According to r2SCAN ΔSCF on r2SCAN+rVV10 geometries, a surface Ga atom (bonded to 3 O, and to F of the adsorbate; 1.8 Å below the adsorbate-free surface's top heavy atom) beside reacted XeF2 (split into Xe (on Zn) and 2 × F (on Ga)) on bare amorphous InGaZnO4 substrate (coverage 0.86 per nm²) (remark: its lab check passed, but had no case like this; one small patch, and a learned potential made the glass; other products may be lower) has a Ga 2p3/2 BE shift from the substrate signal of 0.50 eV, an initial-state contribution to the Ga 2p3/2 core-level shift relative to the substrate peak of -0.03 eV and a screening component of the substrate-referenced gallium 2p3/2 binding-energy shift of 0.53 eV.